Simulation summary

Cd6S3Se2Te (P3m1, trigonal) / RPBE (remark: doubtful: so small a gap may close between the k-points) / theoretical bandgap energy: 0.03 eV